Simulation summary

cubic lutetium niobate (F-43m) | WC | bulk modulus: 72 GPa
monoclinic Hg2Ge2Sb3As (C2) | PET-OMat-S (machine-learned potential) | bulk modulus: 42 GPa
orthorhombic PdVGeSi (Pmn21) | PET-OMat-S (machine-learned potential) | bulk modulus: 125 GPa
cubic IrTaSi (F-43m) | WC | bulk modulus: 226 GPa
tetragonal Nb3Ti5 (P4/mmm) | PET-OMAD-S (machine-learned potential) | bulk modulus: 114 GPa
CsKNa2Te2 (P4mm) | PET-OMat-S (machine-learned potential) | bulk modulus: 15 GPa
tetragonal Pd2Zr2Ca (I4/mmm) | PET-OMAD-S (machine-learned potential) | bulk modulus: 92 GPa
monoclinic InHg2CuSe4 (Cm) | DFT (r2SCAN) | bulk modulus: 52 GPa
Ba4HfSnO8 (Cmmm) | DFT-PBEsol | bulk modulus: 116 GPa
tetragonal Ag2InAu (P4/mmm) | N12 | bulk modulus: 92 GPa
orthorhombic Ga2AlZn3Ir6 (Immm) | SevenNet-l3i5 (machine-learned potential) | bulk modulus: 204 GPa
trigonal Pb3SSe2 (P-3m1) | DFT-PBEsol | bulk modulus: 56 GPa
Cs4AuBr3 (Cmmm) | DFT-PBEsol | bulk modulus: 12 GPa
rhombohedral Ag2Sc2C (R-3m) | PET-OMat-S (machine-learned potential) | bulk modulus: 80 GPa
orthorhombic Ga2In3MgO8 (Imm2) | DFT-PBEsol | bulk modulus: 148 GPa
tetragonal Ni3Sc2Ca (P4/mmm) | PET-OMat-S (machine-learned potential) | bulk modulus: 77 GPa
monoclinic SnGaZn4Y6 (C2/m) | PET-OMAD-S (machine-learned potential) | bulk modulus: 62 GPa
cubic Sn2Ni (Fm-3m) | DFT-PBEsol | bulk modulus: 96 GPa
trigonal Bi2STeI2 (P3m1) | rVV10 | bulk modulus: 24 GPa
cubic GaMg3O (Pm-3m) | hybrid DFT (HSE06) | bulk modulus: 76 GPa
tetragonal MoNb2Zr (P4/mmm) | PET-OMat-S (machine-learned potential) | bulk modulus: 141 GPa
hexagonal CaRbCO3F (P-6m2) | DFT-PBEsol | bulk modulus: 56 GPa
orthorhombic AgRhWV (Pmmm) | hybrid DFT (HSE06) | bulk modulus: 242 GPa
hexagonal AlPtTi (P63/mmc) | DFT-PBEsol | bulk modulus: 175 GPa